Cd4Ni3 [C2/m]; optB86b-vdW (remark: doubtful: it includes the strain energy of another functional's geometry); formation energy: 0.1 eV per atom
VO2, ultrathin sheet; r²SCAN (remark: doubtful); magnetic moment: 0.3 μB per atom
AlCuAg [C2/m], ε_biax = -1.5% in the (001) plane; GGA-PBEsol (remark: doubtful); energy relative to the unstrained cell: 2.295 meV/atom
Al6CuAg [P4/mmm]; EAM (force field); volume: 16 Å³ per atom